Calculated properties

r²SCAN+D3(BJ) gives Cu2B2STeSe2 (C2) (remark: doubtful: it includes the strain energy of another functional's geometry) a mixing energy relative to Cu2B2SSe3 and Cu2B2STe3 in the C2 structure of 16.04 meV per atom.